DFT results

Q: What does DFT (LDA) give for an intermetallic Ru5Ir4(100) slab [I4/mmm] (16.1 Å film) (remark: doubtful: it includes the strain energy of another functional's geometry)?
A: The γ_surf is 3.91 J m-2.

Task: estimate the DFT-HSE06 result for the (001) surface of ScVO3 [Pnma] (5.0 Å film).
Answer: calculated band-gap energy 2.50 eV

Q: What does HISS+SOC give for the (001) surface of Ba2PN3 [P-1] (18.8 Å film) (remark: doubtful: it includes the strain energy of another functional's geometry)?
A: The γ_surf is 0.88 J m-2.

Q: What does DFT-PBEsol give for an intermetallic La2Ni2Sn(100) slab [P4/mbm] (3.7 Å film)?
A: The average DOS within approximately ±0.2 eV of the Fermi level is 1.100 states/eV per atom.

Task: estimate the OFR2 result for an intermetallic Sr2ZnAl3(010) slab [Cm] (11.7 Å film) (remark: doubtful: it includes the strain energy of another functional's geometry).
Answer: γ_surf 0.92 J m-2

Task: estimate the PET-OMAD-S (machine-learned potential) result for an intermetallic TiRh2(100) slab [Cmmm] (7.6 Å film).
Answer: γ_surf 2.50 J m-2

Q: What does DFT-PBEsol give for intermetallic Ir7NiSn4 [C2/m]?
A: The average volume per atom is 15.6 Å^3/atom.

Q: What does DFT-PBEsol give for intermetallic Pt4NiCu4 [I4/mmm]?
A: The calculated band-gap energy is 0.00 eV.